Simulation summary

Task: estimate the PET-OMat-S+D3(BJ) (machine-learned potential) result for trigonal ZrPt3S8 (No. 164).
Answer: E_f -0.7 eV atom⁻¹

Task: estimate the GGA-PBEsol result for orthorhombic Hg4CdSe2Te3 (No. 44).
Answer: bulk modulus 45 GPa

Task: estimate the GGA-PBEsol result for SnGe5Si2 (Cmm2) (+3% biaxial strain in the (001) plane).
Answer: V/N 24 Å3/atom

Q: What does GGA-PBEsol give for YPd2Al3 (P6/mmm) (+3% biaxial strain in the (10-10) plane) (remark: without LO-TO splitting)?
A: The highest-frequency Γ mode without LO–TO splitting is 450 cm⁻¹.